Computed values

At the LDA level, ordered Sr0.25Ca0.75O3 (#5) (remark: doubtful: it includes the strain energy of another functional's geometry) shows an energy of formation of -1.77 eV/atom. At the rev-vdW-DF2 level, Co2AgAl (P4/mmm) (remark: doubtful: it includes the strain energy of another functional's geometry) shows an energy of formation of 0.05 eV/atom. At the PBEsol+DMFT level, PtFeTaTi (#216) shows a largest lasting moment of a d shell in the paramagnet of 1.408 μB, a largest instantaneous moment of a d shell of 2.111 μB and a mass enhancement of the quasiparticles of 2.718. At the rev-vdW-DF2 level, Pd2Si (P-62m) (+1% biaxial strain in the (10-10) plane) shows a theoretical band gap of 0.00 eV. As measured, unstrained Pd2Si (P-62m) has a band gap of 0 eV (a metal, no gap). At the r2SCAN level, B13C2 (R-3m) shows a lattice constant a of 5.647 Å, a lattice constant c of 12.09 Å, a density of 2.456 g/cm³ and a mean distance to the nearest neighbour of 1.635 Å. As measured, it has a = 5.633, c = 12.164 Å (rhombohedral, 300 K, X-ray diffraction). As measured, B6.5C (alloy, R-3m) has a density of 2.44 g/cm³ (X-ray). At the PBEsol level, Al2MnB2 (#127) (remark: without LO-TO splitting) shows a top optical phonon of 783 cm-1. At the LDA level, β-Nb2C (-1% [11-20] uniaxial strain) shows a density of states within about 0.2 eV of the Fermi level of 0.452 states/eV per atom. According to r2SCAN, Y4Si5Ge (C2/m) has a volume of 20.3 Å³/atom. At the MACE-MPA-0 (machine-learned potential) level, ordered BaSn0.5Ge0.5O3 (#123) (biaxial ε∥ = +1.2%, (001) plane) shows an energy relative to the unstrained cell of 3.038 meV/atom and a mean in-plane stress, positive in tension of 2.893 GPa. At the SevenNet-l3i5 (machine-learned potential) level, SrCs2S2O8 (#166) shows an elastic constant C11 of 42.86 GPa, an elastic constant C12 of 36.38 GPa, an elastic constant C13 of 12.73 GPa, an elastic constant C33 of 28.90 GPa and an elastic constant C44 of 15.14 GPa. According to PBEsol, Pb3Ca (#221) (biaxial ε∥ = -2%, (001) plane) (remark: doubtful) has a density of states within about 0.2 eV of the Fermi level of 0.450 states/eV per atom and a mean Fermi velocity of 5.250 10⁵ m/s. At the PET-OMat-S (machine-learned potential) level, Ti4In2Sn5Ge (Cm) shows an energy of formation of -0.16 eV/atom. At the LDA level, Ge4SiC (#156) (biaxial ε∥ = -3%, (0001) plane) shows a density of states within about 0.2 eV of the Fermi level of 0.197 states/eV per atom. According to PET-OMat-S (machine-learned potential), CoSr2Ge (#160) (+1% [0001] uniaxial strain) has a volume of 31.8 Å³/atom. According to PET-OMat-S (machine-learned potential), Co2ZrGe3 (#139) (biaxial ε∥ = -3%, (001) plane) has a volume of 15.0 Å³/atom. At the MACE-MPA-0 (machine-learned potential) level, RhNi4La2B4 (#69) (remark: doubtful: it relaxed to a cell whose proportions differ from the given one's by over 8%) shows an energy of formation of -0.47 eV/atom.